DFT results

With r²SCAN, we obtain for Sc_Hf in HfSiO4 [I4_1/amd] (charge state -1) (remark: such values missed their lab check, which had only other elements; the frozen core may make Hf's shifts 10 to 20% too large) a Hf 4f ΔBE (initial state, defective minus perfect crystal, 4-atom average at 3.6 Å from the defect center) of -0.36 eV. Calculations on the Mg_Hf–Cu_i pair in monoclinic HfO2 [P2_1/c] (charge state -3) with r²SCAN (remark: such values missed their lab check, which had only other elements) yield an initial-state chemical shift of the hafnium 4f binding energy for one atom 3.1 Å from the centre of the defect, referenced to the perfect lattice of -1.05 eV, an initial-state chemical shift of the hafnium 4f binding energy for one atom 3.3 Å from the centre of the defect, referenced to the perfect lattice of -0.51 eV and an initial-state chemical shift of the hafnium 4f binding energy for one atom 3.6 Å from the centre of the defect, referenced to the perfect lattice of -1.02 eV.